Compound; Space group; Method; Result
HfZrN2I2; Pmm2; r²SCAN+rVV10; "energy per unit area required to peel a layer from the bulk 15.8 meV/Å²; E_exf per atom 40 meV/atom; vacuum potential jump across the isolated layer 0.07 eV; overall nucleus-to-nucleus thickness of the 2D sheet 6.28 Å"
EuTc2O8; P-3m1; r²SCAN+rVV10; "energy per unit area required to peel a layer from the bulk 25.5 meV/Å²; E_exf per atom 81 meV/atom; ionization potential of the 2D sheet 5.49 eV; χ (monolayer) 5.36 eV"
NiPdTaTe3; P21/m, no. 11; r²SCAN+rVV10; "energy per unit area required to peel a layer from the bulk 22.6 meV/Å²; E_exf per atom 77 meV/atom; monolayer density of states at the Fermi level 0.26 per eV per atom; single-layer work function Φ 4.70 eV; overall nucleus-to-nucleus thickness of the 2D sheet 3.99 Å"
NbTeS4; P-1, no. 2; r²SCAN+rVV10; "energy per unit area required to peel a layer from the bulk 19.8 meV/Å²; E_exf per atom 86 meV/atom; ionization potential of the 2D sheet 5.29 eV"